Computed values

* OZn, Ag_Zn–N_O center, charge +2, spin 1, about Cs symmetry, nucleus: Zn with 3 O at 1.91 to 1.93 Å and 1 N at 2.05 Å, 2.05 Å from the atom with the most spin: PBEsol on HSE06 geometries CQ(⁶⁷Zn) 35.7 MHz, local spin population from Voronoi analysis 0.048 electrons